Relaxed structures from a DFT study of a Ga vacancy near the interface of pseudomorphic Al0.25Ga0.75N on GaN(0001)

They can include metastable forms and reference structures, such as a clean host or a free molecule. Learned potentials proposed many of the starting structures, and made any amorphous part.

A periodic cell (Al40Ga279N320, charge +4, net moment 1 μB), relaxed in HSE06:
639
Lattice="12.7344 11.0283 0 -12.7344 11.0283 0 0 0 25.7721" pbc="T T T"
N -9.32 12.994 0.575
N -4.777 4.589 0.708
N -1.568 4.55 0.724
N 1.587 4.58 0.721
N 4.79 4.606 0.704
N -6.369 7.35 0.659
N -3.177 7.34 0.705
N -0.001 7.343 0.666
N 3.18 7.351 0.705
N 6.368 7.357 0.658
N -7.938 10.118 0.683
N -4.75 10.107 0.694
N -1.587 10.104 0.701
N 1.59 10.105 0.703
N 4.762 10.11 0.702
N 7.935 10.117 0.7
N 11.094 10.108 0.702
N -6.342 12.865 0.7
N -3.172 12.862 0.654
N 0.004 12.866 0.7
N 3.178 12.866 0.657
N 6.358 12.87 0.7
N 9.548 12.87 0.667
N -4.773 15.619 0.701
N -1.589 15.605 0.695
N 1.588 15.628 0.702
N 4.774 15.608 0.697
N -3.188 18.376 0.704
N 0.002 18.375 0.654
N 3.173 18.375 0.688
N 0.123 1.707 0.922
Ga -3.193 3.679 1.347
Ga 3.193 3.732 1.338
Ga -4.768 6.427 1.331
Ga -1.582 6.431 1.334
Ga 1.586 6.453 1.337
Ga 4.781 6.456 1.325
Ga -6.29 9.17 1.327
Ga -3.159 9.18 1.34
Ga 0.002 9.184 1.33
Ga 3.175 9.194 1.342
Ga 6.339 9.187 1.33
Ga -7.903 11.941 1.337
Ga -4.739 11.946 1.322
Ga -1.586 11.944 1.327
Ga 1.595 11.944 1.328
Ga 4.758 11.949 1.328
Ga 7.927 11.952 1.335
Ga -6.357 14.708 1.336
Ga -3.186 14.684 1.326
Ga 0.002 14.69 1.342
Ga 3.177 14.686 1.329
Ga 6.367 14.695 1.345
Ga -1.634 17.404 1.333
Ga 1.583 17.44 1.347
Ga 4.817 17.411 1.328
Ga -4.797 17.454 1.329
Ga 0.021 3.72 1.42
Ga -9.22 9.01 1.439
Ga 9.455 9.164 1.35
Ga 11.01 11.906 1.396
Ga -0.34 20.03 1.441
N -11.783 11.826 1.553
N -11.61 11.878 2.805
N -3.2 3.685 3.298
N -0.023 3.733 3.337
N 3.169 3.701 3.287
N -4.789 6.444 3.285
N 1.586 6.441 3.292
N -1.602 6.45 3.288
N 4.771 6.453 3.282
N -9.559 9.213 3.27
N -6.381 9.198 3.278
N -3.19 9.195 3.29
N -0.005 9.191 3.286
N 3.175 9.196 3.293
N 6.354 9.194 3.285
N 9.529 9.188 3.293
N -7.957 11.945 3.281
N -4.766 11.944 3.279
N -1.594 11.949 3.283
N 11.057 11.946 3.311
N 1.587 11.952 3.284
N 4.759 11.952 3.284
N 7.929 11.952 3.287
N -6.376 14.706 3.292
N -3.191 14.701 3.283
N -0.007 14.708 3.292
N 3.176 14.708 3.284
N 6.354 14.713 3.294
N -4.788 17.463 3.284
N -1.603 17.46 3.281
N 1.579 17.469 3.288
N 4.763 17.477 3.278
N -0.049 20.197 3.285
Ga -11.182 10.063 3.846
Ga -0.163 1.935 3.935
Ga -4.798 4.609 3.938
Ga 4.808 4.653 3.94
Ga -6.37 7.354 3.938
Ga -3.194 7.365 3.934
Ga -0.009 7.367 3.939
Ga 3.176 7.37 3.937
Ga 6.364 7.367 3.938
Ga -4.767 10.111 3.936
Ga -1.592 10.113 3.931
Ga 1.584 10.116 3.931
Ga 4.761 10.117 3.932
Ga 7.927 10.117 3.941
Ga -6.304 12.882 3.94
Ga -3.17 12.866 3.935
Ga -0.002 12.863 3.93
Ga 3.172 12.866 3.934
Ga 6.335 12.873 3.936
Ga -4.77 15.629 3.932
Ga -1.601 15.61 3.936
Ga 1.585 15.607 3.936
Ga 4.763 15.621 3.935
Ga -3.203 18.372 3.94
Ga -1.639 4.643 3.959
Ga 1.579 4.636 3.972
Ga -7.933 10.122 3.967
Ga 11.076 10.117 3.977
Ga 9.471 12.893 3.963
Ga -9.273 13.046 4.031
Ga -0.019 18.328 3.966
Ga 3.17 18.344 3.956
N -0.009 1.844 5.845
N -11.155 10.147 5.779
N -4.788 4.604 5.886
N -1.607 4.604 5.897
N 1.586 4.605 5.902
N 4.769 4.599 5.882
N -6.379 7.361 5.881
N -3.194 7.358 5.884
N -0.009 7.357 5.887
N 3.178 7.357 5.886
N 6.362 7.357 5.885
N -7.967 10.117 5.886
N -4.786 10.115 5.881
N -1.6 10.114 5.881
N 1.584 10.115 5.883
N 4.769 10.116 5.883
N 7.95 10.116 5.886
N 11.129 10.116 5.894
N -9.554 12.877 5.876
N -6.375 12.87 5.88
N -3.19 12.871 5.882
N -0.007 12.872 5.881
N 3.175 12.874 5.883
N 6.356 12.875 5.885
N 9.534 12.877 5.897
N -4.781 15.627 5.881
N -1.598 15.631 5.882
N 1.584 15.633 5.881
N 4.763 15.637 5.881
N -3.19 18.385 5.884
N -0.006 18.39 5.889
N 3.17 18.397 5.881
Ga -3.203 3.69 6.544
Ga -0.014 3.697 6.538
Ga -4.782 6.44 6.533
Ga -1.602 6.449 6.539
Ga 4.769 6.449 6.536
Ga 1.583 6.456 6.541
Ga -9.566 9.205 6.515
Ga -6.363 9.189 6.539
Ga -3.186 9.196 6.531
Ga -0.006 9.2 6.529
Ga 3.176 9.2 6.53
Ga 6.354 9.197 6.533
Ga 9.528 9.189 6.543
Ga -4.771 11.949 6.534
Ga -11.163 11.958 6.51
Ga -1.594 11.951 6.528
Ga 1.585 11.952 6.528
Ga 4.764 11.953 6.531
Ga 7.938 11.952 6.541
Ga 11.119 11.957 6.538
Ga -6.367 14.714 6.537
Ga -3.188 14.708 6.531
Ga -0.007 14.706 6.53
Ga 3.176 14.707 6.531
Ga 6.355 14.711 6.533
Ga -4.784 17.464 6.533
Ga -1.606 17.462 6.539
Ga 1.584 17.459 6.54
Ga 4.771 17.467 6.535
Ga -0.01 20.229 6.517
Ga 3.175 3.717 6.559
Ga -7.941 11.942 6.556
N -11.148 11.954 8.447
N -3.192 3.682 8.486
N -0.006 3.678 8.478
N 3.178 3.68 8.486
N -4.783 6.44 8.479
N -1.598 6.438 8.483
N 1.586 6.438 8.484
N 4.77 6.436 8.48
N -9.566 9.204 8.458
N -6.377 9.197 8.479
N -3.191 9.195 8.48
N -0.006 9.195 8.477
N 3.178 9.194 8.48
N 6.362 9.194 8.479
N 9.546 9.195 8.485
N -7.966 11.954 8.482
N -4.783 11.952 8.478
N -1.597 11.952 8.476
N 1.586 11.952 8.476
N 4.77 11.952 8.478
N 7.952 11.952 8.484
N 11.14 11.955 8.474
N -6.373 14.708 8.481
N -3.188 14.71 8.477
N -0.005 14.711 8.479
N 3.177 14.711 8.477
N 6.359 14.711 8.481
N -4.78 17.466 8.478
N -1.596 17.469 8.48
N 1.586 17.469 8.478
N 4.766 17.471 8.477
N 0.002 20.232 8.457
Ga -0.006 1.843 9.125
Ga -4.785 4.602 9.128
Ga -1.602 4.603 9.128
Ga 1.583 4.605 9.131
Ga 4.774 4.604 9.132
Ga -6.373 7.356 9.124
Ga -3.191 7.357 9.126
Ga -0.007 7.361 9.125
Ga 3.179 7.359 9.127
Ga 6.363 7.358 9.123
Ga -11.151 10.12 9.123
Ga -7.966 10.111 9.125
Ga -4.78 10.114 9.126
Ga -1.595 10.115 9.122
Ga 1.585 10.115 9.122
Ga 4.77 10.115 9.124
Ga 7.949 10.115 9.129
Ga 11.139 10.115 9.121
Ga -9.559 12.871 9.125
Ga -6.367 12.872 9.131
Ga -3.185 12.871 9.12
Ga -0.004 12.869 9.121
Ga 3.177 12.87 9.12
Ga 6.357 12.871 9.126
Ga 9.541 12.873 9.126
Ga -4.776 15.629 9.125
Ga -1.597 15.628 9.124
Ga 1.587 15.626 9.125
Ga 4.766 15.629 9.124
Ga -3.19 18.383 9.128
Ga -0.005 18.388 9.118
Ga 3.176 18.387 9.121
N -0.001 1.837 11.072
N -4.777 4.6 11.076
N -1.596 4.598 11.076
N 1.59 4.598 11.077
N 4.769 4.598 11.077
N -6.372 7.356 11.07
N -3.188 7.352 11.075
N -0.004 7.355 11.071
N 3.18 7.352 11.076
N 6.364 7.355 11.07
N -11.149 10.117 11.069
N -7.964 10.113 11.071
N -4.783 10.113 11.074
N -1.594 10.113 11.073
N 1.586 10.113 11.073
N 4.775 10.114 11.074
N 7.954 10.114 11.077
N 11.144 10.114 11.07
N -9.558 12.867 11.067
N -6.373 12.866 11.076
N -3.188 12.87 11.067
N -0.004 12.867 11.072
N 3.18 12.87 11.068
N 6.364 12.868 11.075
N 9.549 12.868 11.071
N -4.777 15.627 11.074
N -1.597 15.63 11.073
N 1.59 15.631 11.074
N 4.769 15.63 11.074
N -3.187 18.381 11.076
N -0.003 18.389 11.065
N 3.179 18.386 11.07
Ga -3.188 3.677 11.719
Ga -0.004 3.679 11.709
Ga 3.18 3.677 11.72
Ga -4.781 6.437 11.718
Ga -1.593 6.438 11.718
Ga 1.586 6.439 11.719
Ga 4.774 6.439 11.719
Ga -9.556 9.194 11.708
Ga -6.371 9.191 11.717
Ga -3.186 9.193 11.705
Ga -0.003 9.192 11.716
Ga 3.18 9.194 11.705
Ga 6.363 9.191 11.718
Ga 9.548 9.194 11.706
Ga -11.145 11.952 11.723
Ga -7.965 11.951 11.719
Ga -4.775 11.951 11.717
Ga -1.596 11.951 11.714
Ga 1.59 11.951 11.714
Ga 4.769 11.951 11.716
Ga 7.956 11.952 11.718
Ga 11.137 11.951 11.719
Ga -6.369 14.708 11.708
Ga -3.186 14.705 11.716
Ga -0.003 14.707 11.703
Ga 3.18 14.705 11.715
Ga 6.363 14.708 11.706
Ga -4.781 17.465 11.717
Ga -1.592 17.466 11.716
Ga 1.586 17.467 11.715
Ga 4.772 17.466 11.716
Ga -0.003 20.221 11.719
N -3.185 9.19 13.649
N 3.182 9.191 13.649
N -0.001 14.706 13.648
N -3.184 3.642 13.675
N 3.182 3.64 13.676
N -0.001 3.675 13.654
N -1.563 6.45 13.675
N 1.56 6.45 13.675
N -4.807 6.451 13.675
N 4.804 6.451 13.675
N -9.554 9.193 13.653
N -6.37 9.157 13.674
N -0.001 9.155 13.673
N 6.367 9.157 13.674
N 9.552 9.193 13.652
N -11.114 11.965 13.68
N -7.992 11.965 13.676
N -4.747 11.965 13.673
N -1.623 11.965 13.671
N 1.621 11.965 13.671
N 4.744 11.966 13.673
N 7.989 11.966 13.675
N 11.113 11.965 13.677
N -6.369 14.705 13.651
N -3.184 14.671 13.672
N 3.182 14.671 13.672
N 6.366 14.706 13.651
N -4.806 17.48 13.674
N -1.561 17.482 13.674
N 1.56 17.482 13.674
N 4.802 17.481 13.674
N 0 20.187 13.677
Ga -0.001 1.841 14.296
Ga -4.778 4.594 14.291
Ga -1.592 4.595 14.293
Ga 1.589 4.596 14.292
Ga 4.776 4.596 14.29
Al -6.368 7.352 14.275
Ga -3.184 7.354 14.29
Al -0.001 7.353 14.277
Ga 3.182 7.355 14.29
Al 6.366 7.354 14.276
Ga -11.143 10.109 14.297
Ga -7.962 10.108 14.293
Ga -4.773 10.109 14.288
Ga -1.594 10.109 14.288
Ga 1.592 10.109 14.289
Ga 4.772 10.109 14.289
Ga 7.959 10.11 14.29
Ga 11.14 10.109 14.294
Al -9.552 12.867 14.282
Ga -6.367 12.869 14.289
Al -3.183 12.867 14.274
Ga -0.001 12.868 14.287
Al 3.182 12.866 14.274
Ga 6.365 12.869 14.29
Al 9.549 12.868 14.278
Ga -4.777 15.624 14.289
Ga -1.591 15.623 14.287
Ga 1.589 15.622 14.287
Ga 4.775 15.622 14.289
Ga -3.185 18.384 14.289
Al -0.001 18.382 14.278
Ga 3.182 18.383 14.292
N -4.803 4.575 16.249
N 1.562 4.576 16.25
N 4.806 4.577 16.248
N -6.365 7.349 16.171
N 0 7.349 16.173
N -3.181 7.384 16.248
N 3.183 7.385 16.247
N 6.368 7.352 16.171
N -4.743 10.09 16.245
N -1.62 10.09 16.245
N 1.622 10.09 16.245
N 4.745 10.091 16.246
N 7.99 10.092 16.248
N -9.552 12.865 16.181
N -6.365 12.9 16.246
N -3.182 12.865 16.169
N 0.001 12.9 16.244
N 3.184 12.865 16.169
N 6.369 12.899 16.247
N 9.553 12.865 16.175
N -4.804 15.606 16.245
N -1.56 15.605 16.245
N 1.563 15.605 16.245
N 4.807 15.604 16.246
N -3.183 18.415 16.247
N 0.001 18.383 16.178
N 0.002 1.871 16.258
N -1.56 4.575 16.25
N -11.112 10.091 16.261
N -7.989 10.089 16.253
N 11.115 10.091 16.256
N 3.185 18.416 16.252
Al 0.001 3.678 16.845
Ga 3.184 3.672 16.846
Ga -4.778 6.434 16.845
Ga -1.583 6.435 16.848
Ga 1.585 6.437 16.847
Ga 4.782 6.439 16.843
Al -9.549 9.188 16.848
Ga -6.361 9.178 16.84
Al -3.179 9.187 16.84
Ga 0.002 9.18 16.844
Al 3.183 9.189 16.841
Ga 6.366 9.182 16.844
Al 9.549 9.188 16.842
Ga -4.764 11.949 16.84
Ga -1.596 11.949 16.842
Ga 1.6 11.949 16.842
Ga 4.769 11.949 16.843
Ga -7.961 11.951 16.842
Ga 7.966 11.951 16.847
Ga 11.134 11.952 16.847
Al -6.365 14.705 16.838
Ga -3.182 14.694 16.841
Al 0.001 14.701 16.838
Ga 3.185 14.692 16.842
Al 6.369 14.701 16.841
Ga -4.783 17.465 16.843
Ga -1.587 17.462 16.842
Ga 1.586 17.46 16.841
Ga 4.787 17.461 16.841
Ga -3.181 3.667 16.85
Ga -11.134 11.951 16.853
Ga 0 20.209 16.852
N 0.003 3.674 18.744
N -3.177 9.184 18.736
N 3.185 9.186 18.736
N 9.551 9.188 18.741
N -6.363 14.704 18.734
N 0.002 14.7 18.734
N 6.372 14.7 18.738
N -3.177 3.635 18.816
N 3.185 3.64 18.811
N -4.802 6.446 18.807
N -1.555 6.444 18.812
N 1.561 6.447 18.81
N 4.81 6.452 18.804
N -6.358 9.146 18.803
N 0.003 9.147 18.805
N -9.55 9.187 18.756
N 6.369 9.151 18.805
N -11.107 11.961 18.833
N -7.984 11.965 18.807
N -4.736 11.961 18.802
N -1.62 11.961 18.802
N 1.627 11.962 18.803
N 4.746 11.963 18.804
N 7.996 11.964 18.811
N 11.112 11.965 18.814
N -3.181 14.663 18.803
N 3.187 14.663 18.804
N -4.806 17.478 18.805
N -1.56 17.476 18.805
N 1.562 17.474 18.806
N 4.814 17.474 18.804
N 0.003 20.181 18.832
Ga -0.006 1.851 19.397
Ga -4.778 4.587 19.402
Ga -1.581 4.589 19.413
Ga 1.585 4.592 19.407
Ga 4.789 4.595 19.395
Al -6.359 7.345 19.397
Al 0.003 7.349 19.405
Ga -3.177 7.354 19.402
Ga 3.185 7.358 19.401
Al 6.369 7.351 19.399
Ga -11.132 10.101 19.404
Ga -7.946 10.104 19.384
Ga -4.757 10.101 19.395
Ga -1.592 10.101 19.399
Ga 1.6 10.102 19.4
Ga 4.768 10.102 19.4
Ga 7.961 10.104 19.401
Ga 11.126 10.108 19.396
Al -9.536 12.872 19.393
Ga -6.353 12.875 19.392
Al -3.176 12.862 19.397
Ga 0.004 12.867 19.398
Al 3.186 12.86 19.399
Ga 6.368 12.869 19.401
Al 9.551 12.865 19.41
Ga -4.777 15.618 19.397
Ga -1.583 15.612 19.397
Ga 1.588 15.608 19.396
Ga 4.786 15.61 19.397
Ga -3.184 18.383 19.399
Al 0 18.365 19.393
Ga 3.19 18.369 19.388
N -6.358 7.343 21.295
N 0.004 7.345 21.301
N 6.371 7.351 21.294
N -9.529 12.873 21.297
N -3.175 12.861 21.291
N 3.187 12.86 21.293
N 9.561 12.859 21.314
N 0 18.361 21.296
N -0.002 1.875 21.378
N -4.8 4.568 21.369
N -1.548 4.564 21.387
N 1.556 4.567 21.381
N 4.818 4.579 21.362
N -3.175 7.38 21.369
N 3.185 7.383 21.367
N -11.104 10.085 21.444
N -7.967 10.085 21.355
N -4.729 10.085 21.362
N -1.616 10.085 21.363
N 1.626 10.085 21.363
N 4.742 10.086 21.363
N 7.989 10.088 21.368
N 11.1 10.095 21.378
N -6.351 12.903 21.358
N 0.005 12.898 21.362
N 6.372 12.897 21.366
N -4.801 15.602 21.363
N -1.556 15.597 21.363
N 1.563 15.597 21.363
N 4.814 15.593 21.364
N -3.18 18.414 21.367
N 3.193 18.396 21.36
Ga 3.198 3.69 21.947
Al -9.495 9.155 21.906
Ga -6.339 9.169 21.948
Ga -7.935 11.947 21.932
Ga -11.124 12 21.896
Ga 1.591 17.446 21.949
Ga -0.045 20.177 21.901
Ga -3.18 3.666 21.968
Al 0.004 3.67 21.991
Ga -4.771 6.428 21.959
Ga -1.577 6.432 21.967
Ga 1.587 6.437 21.964
Ga 4.786 6.441 21.957
Al -3.169 9.182 21.959
Ga 0.006 9.177 21.96
Al 3.183 9.187 21.961
Ga 6.361 9.179 21.956
Al 9.535 9.182 21.96
Ga -4.752 11.946 21.951
Ga -1.59 11.944 21.956
Ga 1.602 11.944 21.957
Ga 4.769 11.945 21.958
Ga 7.964 11.947 21.961
Ga 11.138 11.955 21.974
Al -6.358 14.704 21.956
Ga -3.181 14.688 21.954
Al 0.003 14.693 21.957
Ga 3.188 14.684 21.955
Al 6.374 14.695 21.96
Ga -1.595 17.446 21.955
Ga 4.801 17.445 21.951
Ga -4.785 17.461 21.955
N -9.511 9.166 23.848
N -3.175 3.629 23.935
N 0.017 3.619 23.924
N 3.193 3.642 23.912
N -4.802 6.444 23.924
N -1.547 6.429 23.935
N 1.559 6.437 23.932
N 4.812 6.452 23.922
N -6.352 9.141 23.919
N 0.005 9.139 23.923
N 6.365 9.149 23.921
N -3.171 9.176 23.858
N 3.183 9.184 23.859
N 9.548 9.185 23.864
N -11.078 11.966 23.94
N -7.966 11.954 23.9
N -4.728 11.959 23.917
N -1.618 11.96 23.919
N 1.629 11.961 23.92
N 4.744 11.963 23.921
N 8.004 11.964 23.928
N -6.362 14.7 23.859
N -3.181 14.66 23.919
N 0.004 14.7 23.858
N 3.185 14.66 23.92
N 6.375 14.698 23.86
N -4.81 17.477 23.922
N -1.556 17.479 23.925
N 1.561 17.479 23.923
N 4.818 17.472 23.922
N -0.01 20.172 23.934
Ga -11.127 10.094 24.028
N 11.14 11.964 23.974
Ga -4.777 4.586 24.52
Ga -1.582 4.577 24.534
Ga 1.599 4.59 24.525
Ga 4.793 4.601 24.51
Al -6.354 7.34 24.52
Ga -3.173 7.345 24.518
Al 0.004 7.346 24.534
Ga 3.185 7.356 24.518
Al 6.367 7.353 24.525
Ga -7.923 10.11 24.481
Ga -4.746 10.101 24.504
Ga -1.585 10.101 24.516
Ga 1.597 10.102 24.518
Ga 4.765 10.104 24.517
Ga 7.947 10.106 24.511
Ga 11.112 10.102 24.506
Al -9.503 12.876 24.459
Ga -6.339 12.871 24.506
Al -3.169 12.86 24.522
Ga 0.006 12.861 24.515
Al 3.183 12.858 24.526
Ga 6.365 12.865 24.514
Al 9.549 12.869 24.531
Ga -4.772 15.617 24.513
Ga -1.585 15.606 24.507
Ga 1.59 15.603 24.514
Ga 4.784 15.602 24.508
Ga 3.194 18.35 24.49
Ga -3.191 18.373 24.511
Al 0.002 18.356 24.512
Ga 0.042 1.792 24.564
